{"compound": "trigonal WB2Se3S", "space_group": "P3m1", "system": "carriers: holes", "method": "PBEsol, with HSE06's band energies", "acoustic phonons' share of the holes' resistance, to the nearest 5% [%]": 25, "holes' density-of-states mass on HSE06's bands [mₑ]": 0.94}
{"compound": "rhombohedral NaScS2", "space_group": "R-3m", "system": "carriers: holes", "method": "PBEsol, with HSE06's band energies", "acoustic phonons' share of the holes' resistance, to the nearest 5% [%]": 0.0, "holes' density-of-states mass on HSE06's bands [mₑ]": 0.98}